rhombohedral Ga$_{2}$Al$_{2}$Sb$_{3}$As [R3m]; GGA-PBE (remark: doubtful: the cell and its end members may not have kept one structure); energy relative to the composition-weighted average of GaAlSb$_{2}$ and GaAlAs$_{2}$ in their R3m forms: 19.98 meV per atom